Calculated properties

When a V_Al⁰ center in InAlB₂P₄ (R3m, No. 160) (cell size N_atoms = 32) is calculated with r2SCAN meta-GGA, the average outward relaxation of the first-neighbor shell around the defect is -0.220 Å and the maximum atomic displacement in the host lattice is 0.293 Å.
When a sheet of γ-InSe (R3m) (3 layers) is calculated with HSE06@PBE, the calculated minimum direct band gap is 1.369 eV. Experiment gives bulk InSe (rhombohedral, R3m) a smallest direct gap of 1.35 eV.
When a Sb_Mg center in zinc-blende magnesium telluride (with 6.25% antimony) is calculated with HSE06+D3(BJ), the calculated largest spacing between adjacent energy levels near the Fermi level is 1.800 eV, the calculated energy gap between occupied and unoccupied states is 0.000 eV, the net spin magnetisation per cell is 1 μB and the maximum spin magnetic moment on a single atom is 0.277 μB. Experiment gives undoped MgTe (zincblende, F-43m) a band gap of 3.4 eV (direct, low temperature).
When a sheet of Tl2O (R-3m) (2 layers) is calculated with PBE+D3(BJ), the average nearest-neighbor distance ⟨d_NN⟩ is 2.557 Å.